1. Au₂ZnSiTe₄ in I4̄, #82: B1WC theoretical direct band gap 0.705 eV
2. Li₂Tl₂STe₃ in C2, #5, +1% biaxial strain in the (001) plane: r2SCAN total energy per atom referenced to zero strain 0.783 meV atom⁻¹, half-trace of the in-plane stress tensor (compression negative) 0.399 GPa
3. Na2InSbI3Br3 in P1: MACE-MPA-0 (machine-learned potential) bulk modulus K 11 GPa
4. BaSr₂Cu in P4mm, #99: PBEsol density of electronic states g(E) within roughly 0.2 eV on either side of the Fermi level 0.969 states/eV per atom, shear modulus (VRH average) 10.37 GPa, Young's modulus (Voigt–Reuss–Hill average) 25.88 GPa, second-order elastic constant C11 41.52 GPa, second-order elastic constant C12 3.41 GPa, second-order elastic constant C13 9.23 GPa